First-principles data

## gaseous NHEt, name: ethylaminyl radical
r2SCAN-D4//ωB97X-D3(BJ) results
remark: not checked against measurements
vertical ionization energy: 10.05 eV
adiabatic ionization energy (the cation is rearranged): 5.46 eV
vertical electron affinity: 0.23 eV
anion vertical detachment energy: 0.44 eV